amorphous Si3N4 film surface with NH2 and NH site densities of 4.3 and 4.3 nm⁻², respectively, tetrakis(dimethylamido)hafnium adsorbed on a full inhibitor layer of phenol (bound by phenol → C6H5O* + H*; 1.7 per nm²), less one molecule per cell,, 1.16 nm² cell, gas at 10 Pa by transition-state theory on ωB97M-V//r²SCAN+rVV10 (remark: not checked against measurements; one patch of a glass that a learned potential made; the slab has a lower form; with estimated vibrations) => lg θeq for molecular adsorption at 250 °C, with no reactions considered -7.2
a-HfO2 slab with 6.7 surface OH per nm², reaction O-H* + HfCl4 → O-HfCl3* + HCl at a full inhibitor layer of butyltrihydroxysilane (bound by Si(nBu)(OH)3 + OH* → SiC4H11O3* + H2O; 4.2 per nm²), less one molecule per cell,, 1.19 nm² cell, gas at 10 Pa by transition-state theory on HSE06-D3(BJ)//r²SCAN+rVV10 (remark: not checked against measurements; from a constrained structure, not a true saddle; one patch of a glass that a learned potential made; the reference layer relaxed to a lower form; with estimated vibrations) => kB T² d ln k/dT for the reaction from the adsorbed state at 250 °C 1.18 eV, decadic logarithm of the rate coefficient in s⁻¹ for reaction out of the adsorbed state at 250 °C 0.9, log10 γ (γ = reaction probability per collision) at 250 °C -0.3
methylated amorphous SiO2 (a model of SiOCH), with 2.8 Si-CH3 and 1.4 OH per nm², carrying the product of O-H* + Ru(acac)2(CO)2 → O-Ru(acac)(CO)2* + Hacac, reaction Ru(acac)(CO)2* + H2 → RuH(CO)2* + Hacac, 1.45 nm² cell by r²SCAN+rVV10 (remark: not checked against measurements; one patch of a glass that a learned potential made; the slab may have a lower form) => activation energy Ea referenced to the adsorbed state 0.86 eV, transition-state level, with the zero of energy at the separated reactants 0.31 eV, ΔE, separated reactants → adsorbed products -0.79 eV, reaction energy from the separated reactants to the separated products 0.73 eV, reaction energy including product desorption, relative to the separated reactants, with the surface annealed 0.61 eV, desorption energy E_des of the gas-phase product 1.52 eV
ruthenium (0001) surface with an ordered (2×2) oxygen adlayer in hcp hollows at 1/4 monolayer coverage, reaction [C6H6N]H* + Ru(EtCp)2 → [C6H6N]Ru(EtCp)* + EtCpH (Ru(EtCp)2 = bis(ethylcyclopentadienyl)ruthenium) at a full inhibitor layer of aniline (bound by aniline → C6H6N* + ½ H2; 4.0 per nm²), less one molecule per cell,, 1.76 nm² cell, gas at 10 Pa by transition-state theory on r²SCAN+rVV10 (remark: not checked against measurements; with estimated vibrations) => log10(r_net / s⁻¹) per site at 150 °C, competing reactions neglected -18.9, log10(r_net / s⁻¹) per site at 250 °C, competing reactions neglected -15.4, log10(r_net / s⁻¹) per site at 350 °C, competing reactions neglected -13.0